Calculated properties

With r2SCAN meta-GGA, we obtain for a (110) film of MnFe2PdNi2 (thickness ≈ 7 Å) a work function of 4.46 eV.
With TM, we obtain for the (111) face of YbPb3 (Pm-3m, #221) (8.3 Å thin film) a work function of 3.65 eV.
Calculations on a neutral S vacancy (next to 1 Nb and 2 V) in a sheet of VMoNbS6 (27-atom cell) with r2SCAN meta-GGA yield a work function of 5.87 eV.
With DFT (PBEsol), we obtain for the (110) face of Ba2Ir3O8 (C2/m, #12) (11.1 Å thin film) a work function of 3.53 eV.
Calculations on the (10-10) face of Sc4Ru3Ga (R-3m, #166) (6.5 Å thin film) with DFT (PBEsol) yield a work function of 3.58 eV.
Calculations on the (11-20) face of Sc4IrCoNi2 (R-3m, #166) (8.9 Å thin film) with DFT (PBEsol) yield a work function of 3.83 eV.
With WC, we obtain for the (110) face of orthorhombic PtSi (Pnma, #62) (7.6 Å thin film) a work function of 4.74 eV. Experimentally, PtSi (Pnma) has a work function of 5.4 eV (300 K).
With HSE06 hybrid DFT, we obtain for the (100) surface of Ru2PtAl3 (Cmmm) (8.4 Å film) a work function of 4.78 eV.
Calculations on a (110) film of LaAu2 (thickness ≈ 8 Å) with DFT (PBEsol) yield a work function of 3.48 eV.
Calculations on the (110) face of Co2ZnSi (Fm-3m, #225) (7.9 Å thin film) with vdW-DF3-opt2 yield a work function of 5.23 eV.
With HSE06 hybrid DFT, we obtain for the (010) surface of ZrTi3N2 (Amm2) (10.4 Å film) a work function of 3.59 eV.
Calculations on the (010) face of Zr2TiRuN4 (P2_1/m, #11) (8.0 Å thin film) with r2SCAN meta-GGA yield a work function of 3.21 eV.
Calculations on the (001) face of ScTiSi (P4/nmm, #129) (7.2 Å thin film) with r2SCAN meta-GGA yield a work function of 3.08 eV.
Calculations on a V_Hf^0 center (next to 3 Se and 3 Te) in a sheet of Hf2PtSe3Te3 (supercell size: 27 atoms) with r2SCAN meta-GGA (remark: doubtful) yield a work function of 5.66 eV.
With PBEsol+U+SOC, we obtain for the (010) face of UTi2O6 (C2/m, #12) (5.6 Å thin film) (remark: doubtful) a work function of 3.54 eV.
Calculations on the (11-20) face of AuIn2SnBi (P3m1, #156) (6.8 Å thin film) with r2SCAN meta-GGA yield a work function of 4.00 eV.